DFT results

crystal & symmetry & case & functional & result \\
\hline
hexagonal Ge$_2$Mo$_3$SiTi$_3$ & P-62m & (10-10) face, film thickness 18.1 Å & DFT (LDA) & density of states within about 0.2 eV of the Fermi energy 0.829 states/eV per atom \\
cubic Hf$_3$NZn$_3$ & Fd-3m & lanthanum on the hafnium site, substituted fraction x = 1/12 & DFT (PBEsol) & ΔE$_{sub}$ 1.7 eV \\
trigonal CoFe$_2$Ni$_3$ & P-3m1 & (11-20) face, film thickness 7.4 Å & DFT (PBEsol) & electron work function 4.4 eV \\
trigonal AlN$_6$W$_5$ & P3m1 & neutral tungsten vacancy (site 1 of 5), 48-atom host supercell & hybrid DFT (HSE06) & density of states within about 0.4 eV of the Fermi energy 0.388 states/eV per atom \\